Simulation summary

pristine α-Al2O3(0001), band of the symmetric Si-C stretch of CH3 bonded to Si (mixed with the Al-O stretch of O bonded to three Al and Si; one mode per cell) at the reacting site after the step SiMe3(NMe2) → SiMe3* + NMe2*, 1.4 nm² supercell
functional: GGA-PBEsol
remark: not checked against measurements; other bonds also changed, which the equation doesn't show; the product may have lower forms; rough, from few k-points
infrared intensity (per cell, summed over both in-plane directions): 27 km/mol

H interstitial near the o-HfO2(100)/a-SiO2 interface, interface 2, 4.0 Å deep in orthorhombic HfO2, binds 1 O when in charge state +1 and 3 Hf when in charge state -2
functional: HSE
remark: one site in one model; this method missed its lab check
transition level above valence band of orthorhombic HfO2 (+1/-1): 3.78 eV
transition level below conduction band of orthorhombic HfO2 (+1/-1): 2.25 eV
transition level above valence band of amorphous SiO2 (+1/-1): 4.19 eV
transition level below conduction band of amorphous SiO2 (+1/-1): 3.29 eV

breakup of surface-bound SiH3I into an adsorbed SiH2I fragment and one hydrogen adatom on the scandium/silicon-terminated (010) face of ScSi (c the shortest axis, b the longest)
functional: harmonic transition-state theory on RPBE//rev-vdW-DF2
remark: a pose with a barely broken bond is lower; the path may rise further; the barrier may be far too high, as the path may not begin at the reactant's lowest pose; it probably has a faster way to split; only an estimate, as no saddle converged
log10 of the forward rate constant in s⁻¹ (200 °C): 2.9
log10 of the forward rate constant in s⁻¹ (300 °C): 4.7
log10 of the forward rate constant in s⁻¹ (400 °C): 6.0

N(CH3)2* → CH3NCH2* + H* on θ-CuAl2(101) (Al/Cu-terminated)
functional: rev-vdW-DF2
remark: this method missed its lab check
activation barrier from the adsorbed reactant: 1.55 eV

am-Ga2O3, Ga atom (bonded to 5 O; 3.88 Å from the defect) at an O vacancy (charge +2; the missing O was bonded to 3 Ga; nearest metals Ga at 1.8 Å, Ga at 2.1 Å, Ga at 2.4 Å, Ga at 2.8 Å and Ga at 3.3 Å)
functional: r²SCAN
remark: such values missed their lab check; a learned potential made the glass; the structure isn't a minimum in HSE06; includes a lasting rearrangement of the glass
quadrupole coupling C_Q of ⁷¹Ga: 13.9 MHz
field-gradient asymmetry η: 0.54

am-InGaZnO4, O atom (bonded to 2 In and 1 Zn; 2.83 Å from the defect) at an O vacancy holding one H (charge -1; as H on metal; the missing O was bonded to 2 In, 1 Ga and 1 Zn; nearest metals In at 1.8 Å, Zn at 1.9 Å, Ga at 2.3 Å, In at 2.6 Å and Zn at 3.0 Å)
functional: LAK on r²SCAN geometries
remark: such values missed their lab check; a learned potential made the glass; it may ionize in a larger cell; metals trap two of the electrons, and in HSE06 such forms are almost never as stable as charge +1
quadrupole coupling C_Q of ¹⁷O: 4.50 MHz

dissociation of adsorbed SiIN(C(CH3)(NCH(CH3)2))(CH(CH3)2) into adsorbed iPr-amd and adsorbed SiI on Co/Si-terminated CoSi2(110), iPr-amd: N,N'-diisopropylacetamidinate
functional: RPBE//rev-vdW-DF2
remark: no saddle, as the path falls straight to the products
energy of the proposed path's top above the adsorbed reactant: 0.42 eV

HfO2/SiO2 on a (110)-oriented silicon substrate, O atom (bonded to 2 Si at 1.62 Å with an angle of 138°; 3.3 Å from the defect's centre; 0.3 Å into the amorphous HfO2 from the SiO2/HfO2 interface nearest the channel's lower face) at interstitial H (charge +1; 1.2 Å into the amorphous HfO2 from the SiO2/HfO2 interface nearest the channel's lower face) in a stack
functional: HSE06 ΔSCF
remark: atoms' shifts narrowly missed their lab check; one small model of the interface; includes this model's interface dipole
core-level O 1s binding-energy shift (relative to the mean line inside the amorphous SiO2 on the channel's upper face without the defect): 0.27 eV

atomic P adsorbate on the Si-terminated IrSi (011) facet, axes b < a < c, 1.3 P atoms/nm², most stable site
functional: rev-vdW-DF2
largest displacement of a host atom: 0.28 Å
strain energy of the host lattice: 0.66 eV

m-ZrO2(-111) surface without adsorbates, band of the Mo-Cl stretch of Cl bonded to Mo (one mode per cell) at the reacting site after the step MoO2Cl2 → MoO2Cl* + Cl*, 1.3 nm² supercell
functional: rev-vdW-DF2
remark: such values missed their lab check in r2SCAN+rVV10; the product may have lower forms
harmonic wavenumber: 399 cm-1

Pd2Si in P-62m, vacancy-mediated Ni diffusion, Pd-substitutional, in a pair with V_Pd, rich limits at Δμ_i = 0 or zero vacancy formation energy, whichever is reached first, without other compounds
functional: optB86b-vdW on r²SCAN geometries
remark: the same calculation in r2SCAN missed its lab check; diffusion in real samples may be far faster
activation energy of diffusion with equilibrium vacancies (Pd-rich): 2.78 eV
activation energy of diffusion with equilibrium vacancies (Si-rich): 1.77 eV

zinc-blende GaAs in F-43m, Ni on Ga's site, neutral, 3 unpaired electrons
functional: PBEsol (partly with r²SCAN force constants) + T-matrix and Boltzmann transport
remark: the same calculation in r2SCAN missed its lab check; leaves out scattering by the defect's spin or reorientation; from a small supercell, whose images affect the defect strongly; sensitive to a small gap between the defect's levels
threshold defect concentration (lowering the lattice thermal conductivity at 300 K by 10%): 4.1e+19 cm⁻³
threshold defect concentration (lowering the lattice thermal conductivity at 300 K by 50%): 6.3e+20 cm⁻³